Calculated properties

HfZr2Pt3Ni3Zn3 [Imm2, #44] by r2SCAN => mean distance from Zr to its 8 nearest neighbours 2.714 Å